Compound; Symmetry; System; Theory; Cell volume per atom [Å³ per atom]
Li2MgI4; Cmmm, no. 65; -; r2SCAN+D3(BJ); 29.9
SnSi5C6; P3m1, no. 156; under biaxial strain of -1.6% in the (0001) plane; PET-OMat-S+D3(BJ) (machine-learned potential); 10.8
BaSrCu4; Immm; -; DFT-HSE06; 24.4
YSi2NbO8; I-4m2, no. 119; -; PET-OMAD-S (machine-learned potential); 11.0